formula	space group	theory	shear modulus [GPa]	Young's modulus [GPa]	experimental value
Mn15Ni16Zn	No. 225	DFT (r2SCAN)	75	194	-
L11 NiCu	R-3m	DFT (r2SCAN)	81	213	Cu0.5Ni0.5 (alloy, Fm-3m): Young's modulus = 200 GPa (film, homogeneous annealed foil, (111) texture, in-plane, microtensile test)